Simulation summary

According to HSE06, Sr6TiMnSn2O14 [Amm2] (remark: doubtful: it includes the strain energy of another functional's geometry) has a mixing energy relative to Sr3MnSnO7 and Sr3TiSnO7 in the I4mm structure of -6.943 meV per atom.